Computed values

compound  space group  system  theory  remark  highest Γ-point phonon frequency [cm^-1]
GeSe  -  ultrathin sheet  DFT-PBEsol  without LO-TO splitting  237
orthorhombic AsGaIn2Sb2  Imm2  -  PET-OMAD-S+D3(BJ) (machine-learned potential)  without LO-TO splitting  230
breithauptite (NiSb)  -  ε_[0001] = +1%, uniaxial  DFT-PBEsol  without LO-TO splitting  252
trigonal C6Hf3Nb2Ta  P-3m1  -  PET-MAD-S 1.6 (machine-learned potential)  without LO-TO splitting  692